| Formula | Symmetry | observed | Theory | Shear modulus [GPa] | Young's modulus [GPa] |
|---|---|---|---|---|---|
| Sc-Ti-Mn compound ScTi$_3$Mn$_8$ | Cm | - | r2SCAN | 78 | 173 |
| lithium chromium rhenium fluoride LiCr$_2$Re$_2$F$_{15}$ | C2/c | - | r²SCAN+U | 27 | 61 |
| manganese cobalt silicide Mn$_9$Co$_{16}$Si$_7$ | Fm-3m | - | r2SCAN | 129 | 327 |
| Mn-Pd-Pt compound MnPdPt | Pnma | - | r2SCAN | 71 | 188 |
| Na4CdO3 | I-4m2 | - | r²SCAN+rVV10 | 28 | 73 |
| manganese cobalt germanide MnCoGe | P4/nmm | - | r2SCAN | 46 | 122 |
| manganese gallium silicide Mn$_3$Ga$_2$Si$_4$ | Cmcm | - | PBEsol | 118 | 290 |
| Co2TiMgB8 | Amm2, orthorhombic | - | r2SCAN | 160 | 392 |
| GaHf$_2$SiTaZr | C2 | - | r2SCAN | 104 | 254 |
| Ti-Mn-Co compound Ti$_2$MnCo | Fm-3m | - | r2SCAN | 98 | 249 |
| B$_3$CaLaN$_6$Th | P-1 | - | r²SCAN+rVV10 | 62 | 162 |
| iron oxide FeO | Ama2 | FeO (cubic, Fm-3m): shear modulus = 46.8 GPa (single crystal, isotropic average from single-crystal constants, nonstoichiometric wüstite, zero-pressure value of linear fit, GHz ultrasonic interferometry) | r²SCAN+U | 32 | 89 |
| BeMoN$_4$WZn | P3m1 | - | r2SCAN | 142 | 364 |
| FeLiO$_7$P$_2$ | Aem2 | - | r²SCAN+U | 24 | 60 |
| B$_{34}$O$_9$S$_{28}$ | R3 | - | r²SCAN+rVV10 | 38 | 93 |
| Th2NiC2 | I4/mmm | - | r2SCAN | 55 | 145 |